Simulation summary

crystal & symmetry & case & functional & remark & result & measured \\
\hline
dhcp Al & P63/mmc & - & DFT-PBE & - & length of lattice vector a 2.848 Å; unit cell dimension c 9.394 Å; crystallographic density D$_{x}$ 2.715 g/cm³; average distance from each atom to its closest neighbor 2.848 Å; shortest nearest-neighbor distance 2.848 Å & Al (fcc, Fm-3m): density 2.71 g/cm³ (293 K) \\
LiAgNb2N3F3 & C2 & - & DFT (LDA) & doubtful: it includes the strain energy of another functional's geometry & E$_{form}$ -1.68 eV atom⁻¹ & - \\
monoclinic ordered Ge$_{0.75}$Si$_{0.25}$O$_{2}$ & C2, monoclinic & neutral Ge vacancy (V$_{Ge}$) (site 2 of 2), periodic cell with 24 atoms & r²SCAN+rVV10 & - & total spin magnetic moment of the cell 4 Bohr magnetons; largest atomic spin magnetic moment 0.847 Bohr magnetons & - \\
monoclinic InAl$_{5}$PAs$_{5}$ & Cm, monoclinic & neutral In antisite on the Al site (In$_{Al}$) (site 3 of 5), periodic cell with 36 atoms & DFT-r2SCAN & - & average displacement of first-nearest-neighbor atoms away from the defect site 0.141 Å; largest displacement magnitude among host-lattice atoms 0.147 Å & - \\
tetragonal Na$_{4}$MgTe$_{2}$Br$_{2}$ & I4/mmm, tetragonal & - & DFT-PBE & - & m$_{e}$* 0.32 m0 & - \\
rhombohedral WSiC$_{2}$ & R3m, rhombohedral & - & PET-OMat-S (machine-learned potential) & - & c$_{44}$ 67.52 GPa; VRH Poisson's ratio 0.336; longitudinal sound speed in the polycrystalline material 6.206 km/s; transverse sound velocity v$_{t}$ of the polycrystalline aggregate 3.083 km/s; θ$_{D}$^el 453.6 K & - \\
A15 V$_{3}$Ir & - & Ni dopant on an Ir site (Ni$_{Ir}$), 25% Ni-doped & DFT-PBEsol & - & electronic density of states near the Fermi level (within about 0.4 eV) 0.925 states/eV per atom & - \\
tetragonal Ba$_{2}$AlNbO$_{6}$ & P4/mmm, tetragonal & neutral O vacancy (V$_{O}$) (next to 1 Al and 1 Nb), periodic cell with 30 atoms & DFT-PBE & doubtful: the moment doesn't fit the electron count, so bands are partly filled on this k-mesh & total spin magnetic moment of the cell 1 Bohr magnetons; largest atomic spin magnetic moment 0.070 Bohr magnetons & - \\
half-Heusler YPdSb & F$\bar{4}$3m, cubic & neutral Y vacancy (V$_{Y}$), 24-site supercell, all Δμ = 0 relative to the elemental phases & DFT (LDA) & doubtful: it includes the strain energy of another functional's geometry & formation energy E$_{f}$ 5.13 eV & - \\
orthorhombic NaCoF$_{4}$ (010) surface & Cmmm, orthorhombic & 14.2 Å thick & PBEsol+U & - & largest atomic spin magnetic moment 3.250 Bohr magnetons & - \\
CaZn2Si2 & Imm2 & (100) surface, 6.1 Å film & DFT-PBE & - & E$_{vac}$ − E$_{F}$ 3.83 eV & - \\
moncheite (PtTe$_{2}$) & - & neutral Pt antisite on the Te site (Pt$_{Te}$), supercell of 27 atoms, under platinum-rich conditions & DFT-r2SCAN & doubtful & formation energy E$_{f}$ 0.16 eV & - \\
rhombohedral CaHfO$_{2}$F$_{2}$ & R3m, rhombohedral & neutral Ca vacancy (V$_{Ca}$), periodic cell with 24 atoms & DFT (LDA) & doubtful & theoretical largest eigenvalue gap in the neighborhood of the Fermi level 4.810 eV & - \\
tetragonal NaAlSi & P4/nmm, tetragonal & neutral Si vacancy (V$_{Si}$), +0.75% biaxial strain in the (001) plane, 24-atom supercell & DFT-PBEsol & - & average displacement of first-nearest-neighbor atoms away from the defect site -0.038 Å; largest displacement magnitude among host-lattice atoms 0.054 Å & - \\
orthorhombic Zn$_{3}$O$_{2}$S (100) surface & Imm2, orthorhombic & 6.9 Å thick & PBE+D3+U & doubtful: it includes the strain energy of another functional's geometry & E$_{surf}$ 0.82 J m-2 & - \\
rhombohedral GeSb$_{2}$Se$_{4}$ & R3m, rhombohedral & two-dimensional (2D) nanosheet, 1L & rev-vdW-DF2 & doubtful & ionisation energy 5.05 eV & - \\
trigonal In$_{3}$As$_{2}$Sb & P3m1, trigonal & neutral As vacancy (V$_{As}$) (site 2 of 4), periodic cell with 36 atoms & DFT (LDA) & doubtful & total spin magnetic moment of the cell 0.298 Bohr magnetons; largest atomic spin magnetic moment 0.052 Bohr magnetons & - \\
rhombohedral RbKSn$_{2}$O$_{3}$ & R$\bar{3}$m, rhombohedral & - & SevenNet-0 (machine-learned potential) & - & V/N 23.4 Å^3/atom & - \\
rhombohedral Ga$_{3}$Ge$_{2}$ & R$\bar{3}$m, rhombohedral & - & DFT-r2SCAN & - & electronic density of states near the Fermi level (within about 0.2 eV) 0.403 states/eV per atom & - \\
tetragonal LiCuO & I4/mmm, tetragonal & - & HSE06+D4 & - & theoretical electronic band gap 2.23 eV & - \\
trigonal AlGa$_{3}$Te$_{2}$SeS & P3m1, trigonal & - & DFT (LDA) & - & reciprocal of the direction-averaged inverse hole effective mass 0.309 m0 & - \\
trigonal LaYO$_{3}$ (11$\bar{2}$0) surface & P3m1, trigonal & 7.6 Å thick & DFT (LDA) & - & ionisation energy 4.54 eV & - \\
Ti2VPt & Fm-3m & Ag substituting for Pt, 1 in 8 & DFT-PBE & - & electronic density of states near the Fermi level (within about 0.4 eV) 0.999 states/eV per atom; spin polarization near the Fermi level -33.64 %; total spin magnetic moment of the cell 6.26 Bohr magnetons; largest atomic spin magnetic moment 0.911 Bohr magnetons & - \\
1T-NiTe$_{2}$ (10$\bar{1}$0) surface & P$\bar{3}$m1, trigonal & 6.7 Å thick & r²SCAN+rVV10 & doubtful & electronic density of states near the Fermi level (within about 0.2 eV) 0.402 states/eV per atom & - \\
In2TaSbO8 & Cm & - & SevenNet-0+D3(BJ) (machine-learned potential) & - & incompressibility 93 GPa & - \\
orthorhombic ordered NbAs$_{0.5}$P$_{0.5}$ (010) surface & Imm2, orthorhombic & 3.4 Å thick & DFT-PBEsol & - & average distance from each atom to its closest neighbor 2.430 Å; vertical distance between the film's topmost and bottommost nuclei 4.778 Å; shortest nearest-neighbor distance 2.393 Å & - \\
Sb$_{2}$Se$_{2}$Te & - & Si dopant on a Sb site (Si$_{Sb}$) (next to 6 Se) in a sheet, doped with 7.14% silicon, biaxially strained in-plane by -1.6% & DFT (LDA) & doubtful & E$_{vac}$ − E$_{F}$ 5.14 eV & - \\
HfNb2WO8 & Pmmm & - & DFT-PBEsol & - & electronic density of states near the Fermi level (within about 0.4 eV) 0.478 states/eV per atom & - \\
fluorite-type PtAl2 & Fm-3m & (111) surface, 13.6 Å film & RPBE & doubtful: it includes the strain energy of another functional's geometry & E$_{surf}$ 1.11 J m-2 & - \\
ordered HfTe$_{0.75}$Se$_{1.25}$ & - & two-dimensional (2D) nanosheet & MACE-MPA-0 (machine-learned potential) & doubtful: the cell and its end members may not have kept one structure & mixing energy relative to isostructural HfSe$_{2}$ and HfTe$_{2}$ sheets 3.768 meV/atom & - \\
BaTiO3 & Pm & neutral O vacancy (next to 2 Ti), under -1% of biaxial strain in the (001) plane, 30-atom cell, from the pure elements & MACE-MPA-0 (machine-learned potential) & - & formation energy E$_{f}$ 5.28 eV & - \\
rhombohedral CdPbSSe & R3m, rhombohedral & - & DFT-PBEsol & - & length of lattice vector a 4.070 Å; unit cell dimension c 19.89 Å & - \\